[r2SCAN+U+rVV10] CsMgVCl6 in C2, #5: NN V–Cl separation = 2.38 Å, NN Mg–Cl separation = 2.48 Å, NN Cs–Cl separation = 3.41 Å
[r2SCAN+rVV10] Rb2DyYS4 in P2/m: NN Dy–S separation = 2.76 Å, NN Y–S separation = 2.76 Å, NN Rb–S separation = 3.29 Å
[r2SCAN] SrPdO3 in R-3c, #167: NN Pd–O separation = 2.02 Å, NN Sr–O separation = 2.42 Å
[r2SCAN] Sc3NbMn8 in P1: first-neighbor distance r(Mn–Mn) = 2.49 Å, NN Nb–Mn separation = 2.88 Å, NN Sc–Mn separation = 2.93 Å
[r2SCAN] Ca6AgZn2 in Immm, #71: first-neighbor distance r(Zn–Zn) = 2.48 Å, NN Ca–Zn separation = 3.04 Å, NN Ca–Ag separation = 3.27 Å
[r2SCAN+rVV10] TlPa2S5 in I4/mcm: NN Pa–S separation = 2.68 Å, NN Tl–S separation = 3.35 Å
[r2SCAN] Mn3Rh2Se8 in C2/m, #12: NN Rh–Se separation = 2.48 Å, NN Mn–Se separation = 2.49 Å
[r2SCAN] BaCa2Mg3 in P4/mmm, #123: NN Ca–Mg separation = 3.41 Å, NN Ba–Mg separation = 3.80 Å
[r2SCAN] ScNi2Zn4 in I4/mmm, #139: first-neighbor distance r(Zn–Zn) = 2.44 Å, first-neighbor distance r(Ni–Ni) = 2.45 Å, NN Sc–Zn separation = 2.68 Å
[r2SCAN+rVV10] SrCuSb in I41md, #109: NN Cu–Sb separation = 2.58 Å, NN Sr–Cu separation = 3.41 Å
[r2SCAN] BaPt3P2 in C2/m, #12: NN Pt–P separation = 2.32 Å, NN Ba–Pt separation = 3.26 Å
[r2SCAN] Zr2Ti4Au3N3 in C2/c: NN Ti–N separation = 2.07 Å, NN Zr–N separation = 2.30 Å, NN Ti–Au separation = 2.82 Å